Computed values

[r2SCAN+rVV10] K2SCl4 (I4/mmm, No. 139): Vzz at the K nucleus = -0.35 ×10²¹ V/m², electric field gradient asymmetry η at the potassium nucleus = 0.00, magnitude of the K quadrupole coupling constant = 0.512 MHz, highest zero-field quadrupole resonance frequency of the K nuclei = 0.256 MHz, Vzz at the S nucleus = -49.8 ×10²¹ V/m², electric field gradient asymmetry η at the sulfur nucleus = 0.00
[r2SCAN+rVV10] C6H7BrClN (P-1, No. 2): Vzz at the N nucleus = 2.19 ×10²¹ V/m², electric field gradient asymmetry η at the nitrogen nucleus = 0.21, magnitude of the N quadrupole coupling constant = 1.08 MHz, highest zero-field quadrupole resonance frequency of the N nuclei = 0.870 MHz, Vzz at the Br nucleus = -5.81 ×10²¹ V/m², electric field gradient asymmetry η at the bromine nucleus = 0.89